Within DFT-r2SCAN, Y2Al (Pnma) is found to have a theoretical bandgap energy of 0.00 eV.